crystal & system & method & remark & result \\
\hline
substitutional fluorine impurity (F_O) in amorphous In-Ga-Zn-O of composition In:Ga:Zn = 1:3:2 & average over sites & HSE06 & a learned potential made the glass; not checked against measurements; a lower hop is often missed; one hop doesn't show how mobile it is; the sites that gave a value needn't be typical & minimum single-hop activation energy for F migration, q = +1 1.63 eV \\
an O vacancy holding one H in amorphous Sn-Zn oxide (Sn:Zn = 1:1) & mean over sites & DD-PBE0 & a learned potential made the glass; not checked against measurements; in r2SCAN it would probably ionise first at some sites & smallest single-jump barrier for metal-bonded H to form a hydroxyl group, charge state +1 0.96 eV \\
an O vacancy in amorphous In2O3 & mean over 12 sites with 4 In around the O site & HSE06 & a learned potential made the glass; not checked against measurements & minimum single-hop barrier for vacancy migration, q = +2 0.56 eV \\
O at an interstitial site in amorphous Ga-Zn oxide (Ga:Zn = 5:1 at. ratio) & average over sites & DD-PBE0 & a learned potential made the glass; not checked against measurements; a lower hop is often missed & lowest single-hop barrier (charge -2, the spare oxide ion moves on) 1.09 eV \\
interstitial F in amorphous Ga-Zn oxide (Ga:Zn = 2:1) & mean over sites & HISS & a learned potential made the glass; not checked against measurements; a lower hop is often missed; one hop doesn't show how mobile it is & minimum single-hop activation energy for F migration, q = -1 0.76 eV \\
H at an interstitial site in amorphous In-Mg oxide (In:Mg = 5:1 at. ratio) & average over sites & r2SCAN & a learned potential made the glass; not checked against measurements; in r2SCAN it would probably ionise first at some sites & smallest activation energy for an elementary H jump between metal cations, charge state -1 0.70 eV \\
oxygen interstitial (O_i) in a-In-Ga-Zn-O with In:Ga:Zn = 1:3:6 & average over sites & HSE06 (relaxed in HSE06) & a learned potential made the glass; not checked against measurements; it may sooner change its charge at some sites; a lower hop is often missed & lowest single-hop barrier (charge -2, the spare oxide ion moves on) 0.79 eV \\
interstitial H in amorphous In-Sn oxide (In:Sn = 5:1) & mean over 8 sites with 3 In around the hydroxyl's O & HSE06 & a learned potential made the glass; not checked against measurements & smallest single-jump barrier for the proton to move to another O, charge +1 0.65 eV \\
substitutional fluorine impurity (F_O) in amorphous In-Ga-Zn-O of composition In:Ga:Zn = 1:1:2 & average over sites & HSE06 & a learned potential made the glass; not checked against measurements; a lower hop is often missed; one hop doesn't show how mobile it is; the sites that gave a value needn't be typical & minimum single-hop activation energy for F migration, q = +1 1.62 eV \\
Cl on O's site in amorphous InGaZnO4 of low density (5.24 g/cm³) & mean over sites & HSE06 & a learned potential made the glass; not checked against measurements; only 4 of 8 sites gave a value; a lower hop is often missed; one hop doesn't show how mobile it is; the sites that gave a value needn't be typical & minimum single-hop activation energy for Cl migration, q = +1 1.49 eV \\
Cl at an interstitial site in amorphous In-Zn oxide (In:Zn = 1:1 at. ratio) & average over sites & HSE06 & a learned potential made the glass; not checked against measurements; a lower hop is often missed; one hop doesn't show how mobile it is & minimum single-hop activation energy for Cl migration, q = -1 1.45 eV \\
O vacancy occupied by two H in amorphous In-Ga oxide with In:Ga = 1:1 & average over sites & HISS & a learned potential made the glass; not checked against measurements & smallest activation energy for an elementary H jump between metal cations, charge state 0 1.05 eV \\
hydrogen interstitial (H_i) in a-In-Mg-Zn-O with In:Mg:Zn = 3:1:2 & average over sites & r2SCAN & a learned potential made the glass; not checked against measurements & smallest single-jump barrier for the proton to move to another O, charge +1 0.53 eV \\
missing oxygen atom in amorphous In-Ga-Zn oxide with In, Ga and Zn in the atomic ratio 5:1:3 & 4-site average, 3 In + 1 Zn around O & HSE06 & a learned potential made the glass; not checked against measurements & minimum single-hop barrier for vacancy migration, q = +2 0.63 eV \\
interstitial O in amorphous In-Ga-Zn oxide (In:Ga:Zn = 3:2:1) & mean over sites & HISS & a learned potential made the glass; not checked against measurements; it may sooner change its charge at some sites; a lower hop is often missed & lowest single-hop barrier (charge -2, the spare oxide ion moves on) 0.83 eV \\